Calculated properties

formula; symmetry; system; theory; computed band gap [eV]
MgPd4Sn2; R-3m, no. 166; (0001) slab, 14.5 Å film; HSE06; 0.00